formula, system, functional, remark, result
adsorbate-free Mo(110), "C atom (bonded to H and 2 C, and to 2 Mo of the surface; one of 2 alike) of intact adsorbed pyrrole, surface concentration Γ = 0.89 nm⁻²", r2SCAN ΔSCF on r2SCAN+rVV10 geometries, "its lab check passed, but had no case like this", "C 1s binding energy (referenced to the Fermi level, calibrated to one measured line) 284.25 eV"
a-Al2O3 (7.2 OH/nm²), "C atom (bonded to 2 H, C and Si) of intact adsorbed Si(nPr)Cl3, surface concentration Γ = 0.90 nm⁻²", HSE06 ΔSCF on r2SCAN+rVV10 geometries, "its lab check passed, but had no case like this; one small patch, and a learned potential made the glass; the surface is metastable, as it has a lower form; at best metastable, as a reacted form is lower; a bond of the surface opens", binding energy Eb of the carbon 1s level with respect to the vacuum level of the surface without adsorbates (calibrated to one measured line) 289.34 eV
dried a-SiO2 slab with a free OH coverage of 1.4 nm⁻² and strained Si exposed at the surface, "C atom (in C2H4; bonded to 2 H and C, and to O of the surface) of reacted C2H4 (inserted into a surface Si-O bond), surface concentration Γ = 0.69 nm⁻²", PBEsol ΔSCF on r2SCAN+rVV10 geometries, "its lab check passed, but had no case like this; one small patch, and a learned potential made the glass; the surface is metastable, as it has a lower form; other products may be lower", binding energy Eb of the carbon 1s level with respect to the vacuum level of the surface without adsorbates (calibrated to one measured line) 292.35 eV
bare (110) face of NiAl, "C atom (bonded to H, N and C; one of 2 alike) of intact adsorbed pyridine, surface concentration Γ = 1.08 nm⁻²", PBEsol ΔSCF on r2SCAN+rVV10 geometries, "its lab check passed, but had no case like this", "C 1s binding energy (referenced to the Fermi level, calibrated to one measured line) 285.30 eV"
adsorbate-free W(110), "C atom (bonded to H and 2 C, and to W of the surface; C-C 1.43 to 1.47 Å, C-surface W 2.20 Å; one of 3 alike) of intact adsorbed benzene, surface concentration Γ = 0.88 nm⁻²", PBEsol ΔSCF on r2SCAN+rVV10 geometries, "its lab check passed, but had no case like this", "C 1s binding energy (referenced to the Fermi level, calibrated to one measured line) 283.97 eV"
adsorbate-free Ru(0001), "C atom (bonded to 3 H and C; one of 4 alike) of intact adsorbed SiH3(NiPr2), surface concentration Γ = 0.99 nm⁻²", RPBE ΔSCF on r2SCAN+rVV10 geometries, "its lab check passed, but had no case like this; at best metastable, as a reacted form is lower", "C 1s binding energy (referenced to the Fermi level, calibrated to one measured line) 284.16 eV"
fluorinated m-HfO2(-111) at a coverage of 18.3 F atoms nm⁻², "C atom (bonded to 2 H, O and C) of intact adsorbed EtOH, surface concentration Γ = 0.76 nm⁻²", PBEsol ΔSCF on r2SCAN+rVV10 geometries, "its lab check passed, but had no case like this; the surface is metastable, as it has a lower form; a bond of the surface opens", binding energy Eb of the carbon 1s level with respect to the vacuum level of the surface without adsorbates (calibrated to one measured line) 292.79 eV
bare (100)-oriented silicon surface with asymmetric dimers in a primitive (2×2) pattern, "C atom (bonded to H and 2 C; one of 2 alike) of intact adsorbed benzotriazole, surface concentration Γ = 0.85 nm⁻²", HSE06 ΔSCF on r2SCAN+rVV10 geometries, "its lab check passed, but had no case like this; less sure, as electrons probably drifted into a level that the hole pulls down", binding energy Eb of the carbon 1s level with respect to the vacuum level of the surface without adsorbates (calibrated to one measured line) 290.23 eV
clean CoSi2(111) with the surface stacking sequence Si/Co/Si, "C atom (bonded to 3 H and C; C-C 1.48 Å) of intact adsorbed acetylacetone (enol), surface concentration Γ = 0.91 nm⁻²", r2SCAN ΔSCF on r2SCAN+rVV10 geometries, "its lab check passed, but had no case like this", "C 1s binding energy (referenced to the Fermi level, calibrated to one measured line) 285.17 eV"
"InGaZnO4 (amorphous, bare surface)", "C atom (bonded to 3 H and C; one of 2 alike) of intact adsorbed iPrOH, surface concentration Γ = 0.86 nm⁻²", PBEsol ΔSCF on r2SCAN+rVV10 geometries, "its lab check passed, but had no case like this; one small patch, and a learned potential made the glass", binding energy Eb of the carbon 1s level with respect to the vacuum level of the surface without adsorbates (calibrated to one measured line) 290.54 eV
adsorbate-free Ir(111), "C atom (bonded to 2 H and 2 C; C-C 1.52 Å) of intact adsorbed BuSH, surface concentration Γ = 0.98 nm⁻²", r2SCAN ΔSCF on r2SCAN+rVV10 geometries, "its lab check passed, but had no case like this", "C 1s binding energy (referenced to the Fermi level, calibrated to one measured line) 284.39 eV"
pristine anatase TiO2(101), "C atom (in C3H9Si; bonded to 3 H and Si; one of 3 alike) of the adsorbed product of the step SiMe3(NMe2) → SiMe3* + NMe2*, surface concentration Γ = 0.86 nm⁻²", r2SCAN ΔSCF on r2SCAN+rVV10 geometries, "its lab check passed, but had no case like this; the product may have lower forms", binding energy Eb of the carbon 1s level with respect to the vacuum level of the surface without adsorbates (calibrated to one measured line) 289.56 eV
bare Rh(111), "C atom (in C2H6N; bonded to 3 H and N; one of 2 alike) of the adsorbed product of the step Hf(NMe2)4 → Hf(NMe2)3* + NMe2*, coverage 1.01 per nm²", r2SCAN ΔSCF on r2SCAN+rVV10 geometries, "its lab check passed, but had no case like this; the product may have lower forms", "C 1s binding energy (referenced to the Fermi level, calibrated to one measured line) 285.17 eV"